Computed values

Compound & Symmetry & System & Functional & Remark & Result \\
\hline
monoclinic TaTi$_{2}$Sc$_{3}$N$_{6}$ & C2/m, no. 12 & neutral Sc-on-Ti antisite defect, 36-atom host supercell & r2SCAN meta-GGA & - & mean outward NN displacement Δr around the defect 0.039 angstrom; largest host-atom relaxation distance 0.043 angstrom \\
trigonal VZr$_{2}$CN$_{2}$ & P3m1, no. 156 & neutral missing N atom (next to 6 Zr), 24-atom host supercell & r2SCAN meta-GGA & doubtful & mean outward NN displacement Δr around the defect 0.032 angstrom; largest host-atom relaxation distance 0.073 angstrom \\
LaYCrN4 & P21/m & - & DFT (PBEsol) & - & harmonic mean of the directional hole effective masses 1.405 m_e; VRH shear modulus G 31.55 GPa; modulus of elasticity (Hill average) 86.39 GPa; polycrystalline Poisson's ratio ν (Hill average) 0.369; polycrystalline P-wave velocity 5.173 km s⁻¹ \\
PdAuNiSn2 & P3m1 & (11-20) surface, 6.5 Å film & DFT (PBEsol) & doubtful & electronic DOS in a window of about ±0.2 eV centered on the Fermi energy 0.487 states/eV per atom \\
monoclinic Pb$_{2}$UTeO$_{8}$ & P2$_{1}$/c, no. 14 & neutral missing O atom (site 3 of 4), 24-atom host supercell & HSE06 hybrid DFT & doubtful & calculated largest eigenvalue gap in the neighborhood of the Fermi level 1.437 eV \\
tetragonal AlPt$_{2}$Mg & P4/mmm, no. 123 & - & MGGAC & - & electronic DOS in a window of about ±0.4 eV centered on the Fermi energy 0.270 states/eV per atom \\
tetragonal PdPtCa$_{2}$ & P4/mmm, no. 123 & Ag replacing Pd, substitution level 1/8 & SevenNet-0 (machine-learned potential) & - & substitution energy E$_{sub}$ 0.7 eV \\
orthorhombic Ag$_{3}$AuMg(110) surface & Cmcm, no. 63 & film 7.9 angstroms in thickness & r2SCAN+SOC & doubtful: the k-mesh, or the interpolation on it, may be too coarse & E$_{vac}$ − E$_{F}$ 4.0 eV \\
trigonal ordered Ga$_{0.25}$Al$_{0.75}$As & P3m1, no. 156 & neutral Ga-on-As antisite defect (site 4 of 4), 32-atom host supercell & mBJ & doubtful & total magnetic moment per cell 0.000 Bohr magnetons \\
CuP2O4H4 & P21/c & neutral O vacancy (site 2 of 2), 44-atom cell & r2SCAN+D3(BJ) & - & mean outward NN displacement Δr around the defect -0.460 angstrom; largest host-atom relaxation distance 0.869 angstrom \\
orthorhombic HfAgScSe$_{4}$ & Imma, no. 74 & - & PET-MAD-S 1.6 (machine-learned potential) & - & formation enthalpy -1.4 eV atom⁻¹ \\
CaCl2 & P42/mnm & Na substituting for Ca, 1 in 8 & r2SCAN meta-GGA & - & lattice parameter a 6.416 angstrom; c-axis length 4.152 angstrom; ⟨d$_{NN}$⟩ (dopant site, 6-fold coordination) 2.780 angstrom; change in average atomic volume 0.063 % \\
monoclinic ordered LaIn$_{0.5}$Ga$_{0.5}$O$_{3}$ & C2/m, no. 12 & - & AM05 & doubtful: it includes the strain energy of another functional's geometry & mixing energy relative to LaInO$_{3}$ and LaGaO$_{3}$ in the Imma structure 15.07 meV/atom \\
Pt5Cu & C2/m & (100) surface, 17.4 Å film & r2SCAN meta-GGA & - & nearest-neighbor distance averaged over all atoms 2.683 angstrom; separation of the film's two opposite outermost atomic planes 15.41 angstrom; shortest interatomic distance d$_{min}$ 2.646 angstrom \\
tetragonal Au$_{4}$Ti & I4/m, no. 87 & - & LDA+SOC & doubtful: the average over energy may be far from the value at the Fermi level itself, and can even change the other way & electronic DOS in a window of about ±0.4 eV centered on the Fermi energy 0.754 states/eV per atom \\
trigonal HgCd$_{2}$SeTe$_{2}$ & P3m1, no. 156 & neutral missing Cd atom (next to 4 Se), pure-element reservoirs, 36-atom supercell & DFT-LDA & doubtful: it includes the strain energy of another functional's geometry & energy of formation 3.2 eV \\
monoclinic Sc$_{3}$Te$_{2}$Se$_{2}$ & C2/m, no. 12 & - & DFT (PBEsol) & - & electronic DOS in a window of about ±0.2 eV centered on the Fermi energy 0.322 states/eV per atom \\
PuNiC2 & Amm2 & - & TM & - & net magnetization 1.3 μ_B/atom \\
orthorhombic Ag$_{3}$PSe$_{4}$ & Pmn2$_{1}$, no. 31 & Au replacing P, substitution level 1/4 & r2SCAN meta-GGA & - & substitution energy E$_{sub}$ 2.0 eV \\
Ti2VO4 & Fdd2 & (100) surface, 4.7 Å film & DFT (PBEsol) & - & nearest-neighbor distance averaged over all atoms 1.898 angstrom; separation of the film's two opposite outermost atomic planes 3.836 angstrom; shortest interatomic distance d$_{min}$ 1.864 angstrom \\
Hf4IrRh3As4 & P-43m & - & PET-OMat-S+D3(BJ) (machine-learned potential) & - & formation enthalpy -0.9 eV atom⁻¹ \\
monoclinic ZrSn$_{2}$F$_{8}$ & C2/m, no. 12 & Au replacing Sn, substitution level 1/6 & DFT (PBEsol) & doubtful: it includes the strain energy of another functional's geometry & substitution energy E$_{sub}$ 5.4 eV \\
cubic HfCa$_{6}$O$_{8}$ & Fm$\bar{3}$m, no. 225 & - & r2SCAN meta-GGA & - & volume 15 Å³/atom \\
Sc3RhIn3Sn2 & P-62m & - & DFT (PBEsol) & - & formation enthalpy -0.6 eV atom⁻¹ \\